Compound, Space group, System, Functional, Result
scheelite-type zirconium germanate, -, -, r2SCAN meta-GGA, rigidity modulus 98 GPa; E 256 GPa
titanium monoboride, No. 62, (001) surface, r2SCAN meta-GGA, surface formation energy 3.05 J/m²
LaPt2Si2, P4/nmm, -, "r2SCAN, harmonic", "r2SCAN wavenumber of the lowest Γ-point optical phonon (negative when imaginary) 56 cm-1; maximum Γ-point phonon frequency ω_max (r²SCAN, no non-analytic term correction) 342 cm-1; lowest phonon frequency at cell-doubling wave vectors from r2SCAN (negative values denote imaginary modes) 26 cm-1; wavenumber of the largest imaginary mode at the r²SCAN level (written as negative, 0 if absent) -30 cm-1; highest lattice vibrational frequency from the r2SCAN meta-GGA 351 cm-1"
Sc3MnNi8, R3m, -, r2SCAN meta-GGA, bulk modulus K 158 GPa